PBE0-D3(BJ) predicts that the gas-phase reaction PMe2I → PMe2 + I has a d_reactant(P-I), leaving ligand of 2.461 angstrom, a Wiberg-Mayer bond order to the leaving group (total) of 0.94, a relaxed force constant of the breaking bond of 166 N/m, a Q_Bader(L), L = leaving ligand, reactant geometry of -0.26 e and a De to unrelaxed fragments of 264 kJ/mol.